Formula, System, Functional, "Mean formation energy per adsorbate (1.1 per nm², against I2(g)) [eV]", "Mean formation energy per adsorbate (2.2 per nm², against I2(g)) [eV]", "Mean formation energy per adsorbate (3.3 per nm², against I2(g)) [eV]", "Mean formation energy per adsorbate (4.4 per nm², against I2(g)) [eV]", "Mean formation energy per adsorbate (5.5 per nm², against I2(g)) [eV]", "Mean formation energy per adsorbate (6.7 per nm², against I2(g)) [eV]"
an adlayer of atomic I on Cu(111), 0.9 nm² cell, rev-vdW-DF2, -1.73, -1.75, -1.75, -1.76, -1.65, -1.49